Computed values

compound & system & method & remark & reverse activation energy relative to the adsorbed products [eV] \\
\hline
low-cristobalite SiO$_2$(101) carrying 4.9 single (Q³) SiOH groups per 100 Å² & reaction O-SiH(NMe2)(OH)* + H2O → O-SiH(OH)2* + HNMe2 (co-reactant's ligand exchange; following O-H* + SiH(NMe2)3 → O-SiH(NMe2)2* + HNMe2 and then O-SiH(NMe2)2* + H2O → O-SiH(NMe2)(OH)* + HNMe2; the grafted Si is bonded to one O of the surface), 1.63 nm² cell & rev-vdW-DF2//r²SCAN+rVV10 & r2SCAN+rVV10 missed its lab check on barriers; a higher saddle may lie on the way; the by-product is still bonded & 0.16 \\